{"formula": "gaseous Hf(NMe2)2(OH)", "case": "name: bis(dimethylamido)(hydroxo)hafnium", "xc": "B2GP-PLYP-D3(BJ)//ωB97X-D3(BJ)", "remark": "not checked against measurements", "vertical ionization energy [eV]": 5.72, "adiabatic ionization energy [eV]": 5.51, "vertical electron affinity [eV]": 0.21, "adiabatic electron affinity [eV]": 0.30, "anion vertical detachment energy [eV]": 0.56}